DFT results

r2SCAN gives OsPS (P21/c) an electronic permittivity by r2SCAN of 15.07. r2SCAN gives Bi2 O5 Si1 (Cmc2₁, #36) an electronic permittivity by r2SCAN of 4.55. r2SCAN gives Cu2 Hg1 Se2 Si1 Te2 (C2, #5) an electronic permittivity by r2SCAN of 12.45. r2SCAN gives Al2 Se2 Te1 (I4₁md, #109) an electronic permittivity by r2SCAN of 5.32. r2SCAN predicts that Cu4 P3 Se4 (P1̄, #2) has an electronic permittivity by r2SCAN of 9.76. r2SCAN gives Ag3 P1 S4 (Pmn2₁, #31) an electronic permittivity by r2SCAN of 6.43. r2SCAN gives PbGa2O4 (Ama2) an electronic permittivity by r2SCAN of 3.86. r2SCAN gives Al4 As4 Se1 Zn1 (R3m, #160) an electronic permittivity by r2SCAN of 7.87.